formula  space group  system  method  modulus of rigidity at low strain [GPa]
BN  P6$_3$mc  wurtzite, (0001)[2$\bar{1}$$\bar{1}$0] shear, all other stress components relaxed  DFT (r2SCAN)  350